Calculated properties

Task: estimate the r2SCAN with HSE06's shift result for amorphous Si77Al23 oxynitride with 20% N (remark: a learned potential made the glass).
Answer: calculated E<sub>g</sub> (Tauc) 6.10 eV and index of refraction (n) for 633 nm light 1.615

Q: What does r2SCAN meta-GGA give for a-AlSiO<sub>x</sub>N<sub>y</sub> (Al:Si = 55:45, O:N = 70:30) (remark: a learned potential made the glass)?
A: The static dielectric constant ε<sub>0</sub> is 7.58.

Q: What does r2SCAN with HSE06's shift give for a-Pb<sub>0.36</sub>Al<sub>0.34</sub>Hf<sub>0.3</sub>O<sub>1.47</sub> (remark: a learned potential made the glass)?
A: The calculated E<sub>g</sub> (Tauc) is 3.66 eV and the index of refraction (n) for 633 nm light is 2.098.

Q: What does r2SCAN meta-GGA give for amorphous Ge20Se59Te21 (remark: a learned potential made the glass)?
A: The static dielectric constant ε<sub>0</sub> is 11.5.

Q: What does r2SCAN with HSE06's shift give for a-SiBO<sub>x</sub>N<sub>y</sub> (Si:B = 84:16, O:N = 48:52) (remark: a learned potential made the glass)?
A: The calculated E<sub>g</sub> (Tauc) is 4.92 eV and the index of refraction (n) for 633 nm light is 1.772.

Q: What does r2SCAN meta-GGA give for a-Si<sub>0.87</sub>Ti<sub>0.07</sub>Mg<sub>0.06</sub>O<sub>1.94</sub> (remark: a learned potential made the glass)?
A: The calculated bandgap energy with band tails included is 3.36 eV.

Q: What does r2SCAN+rVV10 give for a-In<sub>17</sub>S<sub>53</sub>Se<sub>30</sub> (remark: a learned potential made the glass)?
A: The mass density ρ<sub>m</sub> is 3.707 g/cm3, the Young's modulus is 22.2 GPa, the average coordination number Z is 2.76, the average distance between bonded atoms is 2.436 Å and the energy of formation from the elements is -0.165 eV atom⁻¹.

Q: What does r2SCAN meta-GGA give for amorphous Zr84Ti9Ta7 oxide (remark: a learned potential made the glass)?
A: The static dielectric constant ε<sub>0</sub> is 23.6.

Q: What does r2SCAN with HSE06's shift give for a-Ge<sub>15</sub>P<sub>12</sub>Se<sub>73</sub> (remark: a learned potential made the glass; this method failed a lab check: Tauc gap, between like materials)?
A: The calculated E<sub>g</sub> (Tauc) is 1.57 eV.

Q: What does r2SCAN+rVV10 give for amorphous Zr81Sc19 oxide (remark: a learned potential made the glass)?
A: The mass density ρ<sub>m</sub> is 5.278 g/cm3, the Young's modulus is 143 GPa, the average cation coordination number is 6.47, the average distance between bonded atoms is 2.130 Å and the energy of formation from the elements is -3.69 eV atom⁻¹.

Task: estimate the r2SCAN with HSE06's shift result for a-Si<sub>0.37</sub>B<sub>0.32</sub>Zn<sub>0.31</sub>O<sub>1.53</sub> (remark: a learned potential made the glass).
Answer: calculated E<sub>g</sub> (Tauc) 5.19 eV and index of refraction (n) for 633 nm light 1.572

Q: What does r2SCAN with HSE06's shift give for a-In<sub>0.54</sub>Zn<sub>0.38</sub>Sn<sub>0.08</sub>O<sub>1.35</sub> (remark: a learned potential made the glass)?
A: The index of refraction (n) for 633 nm light is 2.143.

Q: What does r2SCAN with HSE06's shift give for amorphous Si92Mg8 oxynitride with 55% N (remark: a learned potential made the glass)?
A: The calculated E<sub>g</sub> (Tauc) is 5.05 eV and the index of refraction (n) for 633 nm light is 1.831.

Q: What does r2SCAN with HSE06's shift give for a-Ge<sub>23</sub>Sb<sub>42</sub>Te<sub>35</sub> (remark: a learned potential made the glass; this method failed a lab check: Tauc gap, between like materials)?
A: The calculated E<sub>g</sub> (Tauc) is 0.414 eV.

Q: What does r2SCAN+rVV10 give for a-Si<sub>0.61</sub>Sr<sub>0.2</sub>Al<sub>0.19</sub>O<sub>1.705</sub> (remark: a learned potential made the glass)?
A: The mass density ρ<sub>m</sub> is 2.847 g/cm3, the Young's modulus is 64.4 GPa, the average cation coordination number is 4.55, the average distance between bonded atoms is 1.941 Å and the energy of formation from the elements is -3.12 eV atom⁻¹.

Q: What does r2SCAN with HSE06's shift give for amorphous Ga30Ge14Te56 (remark: a learned potential made the glass; this method failed a lab check: Tauc gap, between like materials)?
A: The calculated E<sub>g</sub> (Tauc) is 0.798 eV.

Q: What does r2SCAN with HSE06's shift give for amorphous Hf73Al27 oxynitride with 40% N (remark: a learned potential made the glass)?
A: The calculated E<sub>g</sub> (Tauc) is 3.64 eV and the index of refraction (n) for 633 nm light is 2.283.

Task: estimate the r2SCAN with HSE06's shift result for a-In<sub>0.46</sub>Ga<sub>0.37</sub>Sn<sub>0.17</sub>O<sub>1.58</sub> (remark: a learned potential made the glass).
Answer: index of refraction (n) for 633 nm light 2.045

Q: What does r2SCAN meta-GGA give for amorphous Sn80Ge20 oxide (remark: a learned potential made the glass)?
A: The static dielectric constant ε<sub>0</sub> is 14.9.

Q: What does r2SCAN meta-GGA give for a-Hf<sub>0.5</sub>W<sub>0.27</sub>La<sub>0.23</sub>O<sub>2.155</sub> (remark: a learned potential made the glass)?
A: The static dielectric constant ε<sub>0</sub> is 19.1.

Q: What does r2SCAN meta-GGA give for amorphous Hf50Al21Si18Nb11 oxide (remark: a learned potential made the glass)?
A: The static dielectric constant ε<sub>0</sub> is 14.3.

Q: What does r2SCAN meta-GGA give for amorphous Si51Mg23Al21B5 oxide (remark: a learned potential made the glass)?
A: The static dielectric constant ε<sub>0</sub> is 5.76.

Task: estimate the r2SCAN meta-GGA result for amorphous Ge28As23Se35Te14 (remark: a learned potential made the glass).
Answer: static dielectric constant ε<sub>0</sub> 15.8

Q: What does r2SCAN+rVV10 give for a-Hf<sub>0.36</sub>Al<sub>0.28</sub>Zr<sub>0.23</sub>Sc<sub>0.13</sub>O<sub>1.795</sub> (remark: a learned potential made the glass)?
A: The mass density ρ<sub>m</sub> is 6.484 g/cm3, the Young's modulus is 152 GPa, the average cation coordination number is 5.94, the average distance between bonded atoms is 2.056 Å and the energy of formation from the elements is -3.59 eV atom⁻¹.